DFT results

When the band of the O-H stretch of weakly hydrogen-bonded OH bonded to Si (the higher in wavenumber of 2 such; 2 modes per cell) at the reacting site before the step O-H* + SiMe3(NMe2) → O-SiMe3* + HNMe2 on α-cristobalite SiO2(101) with 4.9 single silanols per nm² (1.6 nm² cell) is calculated with GGA-PBEsol, the average length of the stretching bonds is 0.979 Å.